Calculated properties

crystal	space group	theory	bulk modulus [GPa]
GeC3	P-4m2	GFN1-xTB (tight binding)	291
NbV<sub>5</sub>Ga<sub>2</sub>	P-4m2	SevenNet-0 (machine-learned potential)	176